| formula | system | method | remark | result |
|---|---|---|---|---|
| reaction Mo((CH3)3CN)2Cl2* + Al(CH3)3* → Mo((CH3)3CN)2Cl* + Al(CH3)3Cl* on Mo(110) | - | harmonic transition-state theory on r²SCAN+rVV10//rev-vdW-DF2 | the same calculation in rev-vdW-DF2 missed its lab check on barriers; a pose with a barely broken bond is lower; only an estimate, as no saddle converged | log10 of the backward rate constant in s⁻¹ (300 °C, per site at unit coverages) 13.1 |
| I atom transfer from adsorbed SiIOH to the Si-terminated (112) surface of tetragonal MoSi₂, leaving SiOH* | - | harmonic transition-state theory on r²SCAN+rVV10//rev-vdW-DF2 | the same calculation in rev-vdW-DF2 missed its lab check on barriers; the surface itself rearranges | log10 of the backward rate constant in s⁻¹ (300 °C, per site at unit coverages) 8.1 |
| SiBr₂I₂(ads) → SiBrI₂(ads) + Br(ads) on Si-terminated C54-phase TiSi₂(111) | - | harmonic transition-state theory on RPBE//rev-vdW-DF2 | the path may rise further; only an estimate, as no saddle converged; further bonds break past the saddle | log10 of the backward rate constant in s⁻¹ (300 °C, per site at unit coverages) 1.0; log10 of the reaction probability per collision from the gas (300 °C) -12.6 |
| transfer of one hydrogen atom from a ligand of adsorbed Ru(acac)3 onto the Ru(0001) surface to leave adsorbed Ru(CH₃C(O)CHC(CH₂)O)(acac)2 | acac: acetylacetonate | harmonic transition-state theory on r²SCAN+rVV10//rev-vdW-DF2 | the same calculation in rev-vdW-DF2 missed its lab check on barriers; close to its periodic image, so may depend on the cell's size | log10 of the backward rate constant in s⁻¹ (300 °C, per site at unit coverages) -7.7 |